* H interstitial near the amorphous Al₂O₃/amorphous InGa₃Zn₂O₈ interface, host a-InGa₃Zn₂O₈, depth from interface 1: 0.6 Å, bonded neighbors: 1 O at q = +1, 1 Ga and 1 Zn at q = -1: r²SCAN (remark: one site in one model; shallow levels aren't counted) stable charge across the gap of amorphous InGa3Zn2O8 1 e
* O vacancy decorated with 2 F atoms near the amorphous HfO₂/amorphous InGa₃Zn₂O₈ interface, 1.4 Å from interface 1 on the amorphous InGa₃Zn₂O₈ side: r²SCAN (remark: one site in one model; shallow levels aren't counted) stable charge across the gap of amorphous InGa3Zn2O8 0.00 e